- Sr2YCu3O6, (101) film, about 11 Å thick (on the ordered crystal's own axes): HSE12 (remark: doubtful: this k-mesh is coarse for a metal) work function 3.8 eV